DFT results

1. single Al atom adsorbed on monolayer 1T-HfSe2: r2SCAN+rVV10 (remark: may depend on the cell and k-mesh) distance to the nearest Se atom (at the easiest hop's saddle) 2.66 Å, height above the clean surface's outermost atom (at the easiest hop's saddle) 1.86 Å, Bader charge (at the easiest hop's saddle) 0.87 e, magnitude of its Hirshfeld spin moment (at the easiest hop's saddle) 0.00 μB
2. a single Cu adatom on monolayer WSe2 under 1.5% of biaxial tension: r2SCAN+rVV10 distance to the nearest Se atom (at the easiest hop's saddle) 2.39 Å, height above the clean surface's outermost atom (at the easiest hop's saddle) 1.70 Å, Bader charge (at the easiest hop's saddle) 0.19 e, magnitude of its Hirshfeld spin moment (at the easiest hop's saddle) 0.45 μB